Simulation summary

| Crystal | Space group | Case | Method | Ionization potential [eV] |
|---|---|---|---|---|
| CsKCd2Sb2 | P-3m1, No. 164 | (11-20) surface plane, 7.2 Å slab | HISS | 4.17 |
| CaOBr | C2/m, No. 12 | isolated sheet, 1-layer | DFT-PBEsol | 7.39 |